DFT results

## NiSb2 (space group Pa-3)
BEEF-vdW results
remark: doubtful: it includes the strain energy of another functional's geometry
E_f: -0.12 eV per atom
measured: NiSb2 (ε, Pnnm): formation enthalpy -74.1 kJ/mol

## Fe5Co2Pt2Ni (space group P4mm), (110) surface, 3.8 Å film
DFT (PBEsol) results
magnetic moment per atom: 1.98 Bohr magnetons per atom

## PbCsI3 (space group Cmcm), neutral vacant Cs site (VCs), 30-atom cell
DFT (r2SCAN) results
theoretical largest eigenvalue gap in the neighborhood of the Fermi level: 2.683 eV
theoretical energy separation between the highest filled and lowest empty states: 0.000 eV

## Si15Cl (space group R-3m), close pair
DFT (r2SCAN) results
theoretical largest eigenvalue gap in the neighborhood of the Fermi level: 0.357 eV
theoretical energy separation between the highest filled and lowest empty states: 0.025 eV

## Rh3Ir3Mo2 (space group P-6m2)
rMS-RPBEl results
near-Fermi-level density of states (DOS, window half-width ≈ 0.4 eV): 0.710 states/eV per atom

## Zr3HfS8 (space group R-3m)
SevenNet-l3i5+D3(BJ) (machine-learned potential) results
compression modulus: 43 GPa

## Pd6Ag2B (space group Fm-3m), (111) surface, 18.5 Å film
hybrid DFT (HSE06) results
remark: doubtful: it includes the strain energy of another functional's geometry
surface energy γ: 1.09 J m⁻²

## Pd3Co(11-20) slab (space group R-3m), 4.0 Å film
GAM results
magnetic moment per atom: 0.77 Bohr magnetons per atom